DFT results

Formula  Space group  Case  Theory  Remark  Result
amorphous Ga2O3  -  O atom (neighbours Ga at 1.90 Å (which has 4 O), Ga at 1.99 Å (4 O), Ga at 2.08 Å (6 O), Ga at 2.09 Å (5 O); 2.26 Å from the defect) at an O vacancy (charge +1; the missing O was bonded to 3 Ga; nearest metals Ga at 1.7 Å, Ga at 1.9 Å, Ga at 2.0 Å, Ga at 3.1 Å and Ga at 3.4 Å)  LAK on r2SCAN geometries  not checked against measurements; a learned potential made the glass; this form is never the stable one in HSE06  isotropic ¹⁷O hyperfine coupling -148 MHz; principal ¹⁷O hyperfine value (smallest in size) -129 MHz; principal ¹⁷O hyperfine value (middle in size) -130 MHz; principal ¹⁷O hyperfine value (largest in size) -185 MHz
Mo  No. 229  Ag_Mo at the (112) CTB  r2SCAN  not checked against measurements  segregation energy (on the site nearest the fault plane, negative if bound) -0.316 eV; segregation energy (on the lowest site near the fault, negative if bound) -0.410 eV
gas-phase bond fission of ZrCl4(PH3) yielding ZrCl3(PH3) + Cl  -  -  r2SCAN-D4//ωB97X-D3(BJ)  not checked against measurements  bond dissociation energy at 0 K 4.72 eV
GaN  -  fluorine-on-nitrogen substitution, [defect] = 1×10²⁰ cm⁻³, q = +2, ignoring scattering from mobile carriers  r2SCAN + T-matrix and Boltzmann transport  this method missed its lab check on dopants that give free carriers; the defect's scattering is probably a little low  mean phonon-defect scattering rate from the force-constant change alone (1 THz) 0.058 ns⁻¹; mean phonon-defect scattering rate from the force-constant change alone (1.5 THz) 0.35 ns⁻¹; mean phonon-defect scattering rate from the force-constant change alone (2 THz) 1.5 ns⁻¹; mean phonon-defect scattering rate from the force-constant change alone (3 THz) 43 ns⁻¹; mean phonon-defect scattering rate from the force-constant change alone (4 THz) 83 ns⁻¹; mean phonon-defect scattering rate from the force-constant change alone (6 THz) 62 ns⁻¹